1. PaOTeBr (space group R3m, No. 160): r2SCAN+rVV10 energy offset between the first and second valence bands 0.00 eV
2. GaZrBr5 (space group C2/c, No. 15): r2SCAN+rVV10 energy offset between the first and second valence bands 0.47 eV